Calculated properties

Crystal; Space group; Functional; Remark; ΔH_mix relative to AlInGa2Sb4 (Pm) and AlInGa2As4 (Pm) [meV per atom]
AlInGa2SbAs3; Pm; DFT-HSE06; doubtful: it includes the strain energy of another functional's geometry; 4.018